With HSE06 at r2SCAN's lattice, we obtain for the W-C pair (W_In–C_O) in bixbyite In2O3 (space group Ia-3, #206) (charge +3, C1 symmetry, local vibrational mode: the 2nd highest of 2 found about its light atoms) (remark: its lab check passed, but had no case like this) a mode frequency (harmonic) of 781 cm⁻¹.

Calculations on the H-Ca pair (H_i–Ca_Al) in alpha-Al2O3 (charge +2, C1 symmetry, local vibrational mode: the highest of 2, mainly a stretch of O-H) with PBEsol at r2SCAN's lattice (remark: rough, as the stretch pulls hard on its neighbours) yield a mode frequency (harmonic) of 3024 cm⁻¹.

Calculations on the band of the rock of CH3 bonded to Si (mixed with the antisymmetric Si-C stretch of CH3 bonded to Si; the 2nd highest in wavenumber of 3 such; 2 modes per cell) at the reacting site after the step O-H* + SiMe3(NMe2) → O-SiMe3* + HNMe2 on hydroxylated wurtzite ZnO(0001), with 5.6 bridging OH per nm² (1.1 nm² cell) with r2SCAN+rVV10 (remark: such values missed their lab check in r2SCAN+rVV10; the slab has an unscreened polarization field; the product may have lower forms) yield a mean harmonic wavenumber weighted by IR intensity of 746 cm⁻¹ and a harmonic frequency ω of the deuterated analog (D for H) of 607 cm⁻¹.

With DFT-PBEsol, we obtain for the band of the Si-O stretch of OH bonded to Si (mixed with the motion of the slab's own bonds; 2 modes per cell) at the reacting site after the step O-H* + HfBr4 → O-HfBr3* + HBr on α-cristobalite SiO2(101) slab bearing 4.9 single silanols (≡Si-OH) per square nanometer of surface (1.6 nm² surface cell) (remark: such values missed their lab check in r2SCAN+rVV10; the product may have lower forms) a mean harmonic wavenumber weighted by IR intensity of 932 cm⁻¹.

Calculations on the H-Sc pair (H_i–Sc_Hf) in HfZrO4 (space group Pc, #7) (polar orthorhombic phase, Hf and Zr in alternate (001) planes, charge -2, C1 symmetry, local vibrational mode: the highest of 3) with PBEsol at r2SCAN's lattice yield a mode frequency (harmonic) of 1487 cm⁻¹.

With DFT-r2SCAN, we obtain for the H-P pair (H_i–P_C) in 4H-SiC (4H polytype, charge 0, Cs symmetry, local vibrational mode: the 2nd highest of 3) a mode frequency (harmonic) of 1456 cm⁻¹ and a harmonic wavenumber with deuterium substituted for the hydrogen atom of the defect of 1072 cm⁻¹.

Calculations on the C-N pair (C_i–N_Si) in diamond cubic Si (charge -1, C1 symmetry, local vibrational mode: the 2nd highest of 5) with PBEsol at r2SCAN's lattice yield a harmonic vibrational frequency (64-site supercell, single k-point) of 710 cm⁻¹.

With rev-vdW-DF2, we obtain for the band of the antisymmetric Si-H stretch of SiH2 bonded to Ge and Si (one mode per cell) at the reacting site after the step Si2H6(g) → Si2H5* + H* (at neighbouring atoms of two dimers in one row (bare Ge and bare Ge)) on clean Ge(001)-2×1 (2.6 nm² cell) (remark: the product may have lower forms) a harmonic normal-mode frequency of 2135 cm⁻¹.